Simulation summary

formula	space group	system	functional	result
NiSi (nickel silicide)	Pnma, #62	MnP-type structure, axes b < a < c, in biaxial tension in (001), equal strains in the plane, free along its normal	r2SCAN meta-GGA	shortest Ni–Si bond length at peak stress among bonds present in the unstrained crystal 2.32 Å; max. Ni-Si interatomic distance at max. stress (zero-strain neighbor list) 2.64 Å
Ni on the Ti sublattice at the (011) twin in C54 TiSi2	-	0.88 solute atoms per nm², with a the shortest axis and c the longest	r2SCAN meta-GGA	smallest distance between an nickel atom and any silicon atom 2.48 Å; Bader charge q_B of the Ni impurity -0.08 e; expansion normal to the boundary relative to the clean boundary -0.01 Å